* glassy HfSiO4, reaction Si-O + CH3OH → Si-OCH3 + H-O of one molecule with one Si-O bond, for cleavage of one typical Si–O bond of length 1.66 Å, Si center bound to 4 O, departing O bound to 1 Si and 2 Hf, angles at O of 100° and 101° to the bond: r2SCAN+rVV10 (remark: barely checked against measurements; a learned potential made the glass; other bonds change too; probably about 0.2 eV too low, to judge by coupled cluster on molecules; the search is unsure in glasses with a metal; the highest of 2 saddles; includes the molecule's move from another atom, where it may react more easily; a higher saddle may lie on the way) activation barrier (from the molecule's lowest state beside the bond) 2.11 eV
* loss of one H atom from adsorbed CH3CH(CH3)OH to the Mo(110) surface, leaving CH3CH(CH3)O* and H*, at a CO precoverage of 10.7 per nm², 1.12 nm² of surface per periodic cell: RPBE//rev-vdW-DF2 (remark: the reactant is unbound in this method, so this means little) activation barrier from the adsorbed reactant 2.57 eV
* surface reaction MoN(CO)2(ads) → Mo(CO)2(ads) + N(ads) on the Mo/N termination of β-Mo2N(001): harmonic transition-state theory on rev-vdW-DF2 (remark: this method missed its lab check on barriers; the surface itself rearranges) log10 of the backward rate constant in s⁻¹ (300 °C, per site at unit coverages) 1.5
* F-covered monoclinic ZrO2(-111), 18.0 F atoms/nm², ligand transfer F* + NbCl5 → Cl* + NbFCl4, which hands Cl to a top Zr atom (originally bonded to 5 F and 3 O), simulation cell with a 1.33 nm² cross-section parallel to the surface: HSE06-D3(BJ)//r2SCAN+rVV10 (remark: r2SCAN+rVV10 missed its lab check on barriers; a higher saddle may lie on the way; the starting site has a lower form; the surface is metastable, as it has a lower form) activation barrier (from the adsorbed state) 0.49 eV, transition-state energy (relative to the separated reactants) -0.45 eV, reverse barrier (from the adsorbed products) 0.04 eV
* Si-terminated HfSi(210) slab with CH2CH adsorbed (bulk axes b < c < a): rev-vdW-DF2 net Bader charge on the adsorbate -1.35 e, work function change on adsorption (one adsorbate per 1.07 nm²) -0.03 eV, highest harmonic wavenumber of the adsorbate 3060 cm-1
* O₂Si-back-bonded Si dangling bond near the SiO2/Si(111) interface, 1.4 Å into the amorphous SiO2 from interface 1, total charge 0, reaction: Si• + HF → Si-F + H: r2SCAN+rVV10 (remark: one path at one site in one model; not checked against measurements) reaction energy from separated reactants to separated products -0.75 eV
* α-Ga2O3 (R-3c) with Cl on 2.08% of the O sites (1.3×10²¹ cm⁻³), periodic array of neutral dopants, at the undoped r2SCAN lattice, no spin-orbit coupling: r2SCAN (remark: not checked against measurements) theoretical band gap of the undoped host 3.513 eV
* (101) surface of α-cristobalite SiO2 with 4.9 Q³ silanols/nm², gain peak (mostly the O-H stretch of OH bonded to Hf and Si) in the infrared difference spectrum (after less before, reacting groups only, field normal to the surface, 20 cm-1 line width) of the step Hf-O-H* + SiMe3(NMe2) → Hf-O-SiMe3* + HNMe2 (earlier: HfCl4 binds at O-H and loses Cl as HCl, then H2O replaces the grafted group's Cl with OH, releasing HCl (three times)), cell covering 1.6 square nanometres: r2SCAN+rVV10 (remark: such values missed their lab check in r2SCAN+rVV10; the product may have lower forms) harmonic wavenumber 3712 cm-1
* rutile-type TiO2 with 1 Bi and 1 Ta substituted on the Ti sublattice per 16-formula-unit cell, minimum-energy configuration among those examined, symmetry P1, at zero applied stress: HSE06 on r2SCAN+rVV10 geometries (remark: not checked against measurements; the rutile cell can't hold a distortion that may lower it) theoretical band gap 2.35 eV
* CdTe, Ga substituting for Cd: DD-RSH-CAM distance from the Ga atom to its nearest neighbour, Te (charge +1) 2.65 Å, displacement of the Ga atom from the lattice site (charge +1) 0.01 Å, distance from the Ga atom to its nearest neighbour, Te (charge -1) 2.90 Å, displacement of the Ga atom from the lattice site (charge -1) 2.05 Å
* TiSi2 (No. 63), randomly placed interstitial O atoms, 6.1 per 100 lattice sites, begun on the site that a later DFT search found, atoms at rest, averaged over directions: PBEsol + Kubo-Greenwood (remark: not checked against measurements) residual resistivity 127 μΩ cm, residual resistivity per defect concentration 21 μΩ cm per % of sites
* reaction Ir(hfac)(CO)2* → Ir(CF3C(O)CC(CF3)O)(CO)2* + H* on Ir(111) precovered with 15.5 Zn per nm², 1.61 nm² cell, hfac: hexafluoroacetylacetonate: optB88-vdW//rev-vdW-DF2 (remark: the same calculation in rev-vdW-DF2 missed its lab check on clean surfaces' barriers; it binds differently on the clean surface) energy of the transition state less that on the clean surface, both relative to the gas 2.68 eV
* monoclinic HfO2 (No. 14), Sn–Sn defect pair (Sn_Hf–Sn_Hf), charge +1, spin 1/2, about C1 symmetry, nucleus: Hf with 7 O at 2.04 to 2.24 Å, 2.24 Å from the atom with the most spin: HSE06 (remark: the isotropic part lacks core polarization) principal ¹⁷⁷Hf hyperfine value (smallest in size) -13.4 MHz, principal ¹⁷⁷Hf hyperfine value (middle in size) -14.2 MHz, principal ¹⁷⁷Hf hyperfine value (largest in size) -15.9 MHz
* MoS2 (No. 194), 2H structure, (0001)[2-1-10] shear strain applied, other strain components free to relax: r2SCAN+rVV10 shortest Mo-S distance (among the unstrained crystal's neighbours, at the highest stress) 2.4 Å, longest Mo-S distance (among the unstrained crystal's neighbours, at the highest stress) 2.41 Å
* CoCl2 (10-14) with one CoCl2 unit added, reaction Co(NMe3)2* + 2 Cl* → CoCl2(NMe3)2(g) at the added Co atom (originally bonded to 4 Cl), simulation cell with a 1.49 nm² cross-section parallel to the surface: r2SCAN+rVV10 (remark: not checked against measurements) desorption energy of the etch product 1.38 eV
* individual C atom on a defect-free, free-standing trigonal prismatic (1H) MoS2 monolayer: r2SCAN+rVV10 (remark: r2SCAN+rVV10 missed the one such barrier measured; bonds of the sheet break open; only between two bound sites, not for getting free; a lower state that displaces an atom of the sheet isn't counted) barrier to pass through the sheet from its deepest site 1.09 eV